a-InGaZnO4 (low density, 4.75 g/cc), H atom (of a hydroxyl; nearest O at 0.975 and 1.99 Å; its O has Zn at 2.11 Å (which has 4 O), In at 2.24 Å (5 O), Zn at 2.25 Å (4 O)) at interstitial H (charge +1; as a hydroxyl; nearest metals Zn at 2.4 Å, Zn at 2.4 Å, Ga at 2.7 Å, In at 2.9 Å and Zn at 3.4 Å) | HSE06 on r2SCAN geometries (remark: such values missed their lab check, which had only other elements; a learned potential made the glass) | nuclear quadrupole coupling constant C_Q of ²H: 0.272 MHz | quadrupolar asymmetry: 0.05